Calculated properties

the aqueous [Co(H3SiO4)2(H2O)4]⁺ ion (octahedral, singlet, ligand bound by 2 O, protonated at O ×6; ligand, in any protonation state: silicate) was studied in B3LYP-D4/C-PCM with no outer waters, where its d_min(Co–O_ligand) equals 1.864 Å, its longest Co–O ligand donor-atom distance equals 1.871 Å, its shortest Co–O_w bond distance equals 1.931 Å and its length of the longest cobalt–water bond equals 1.961 Å.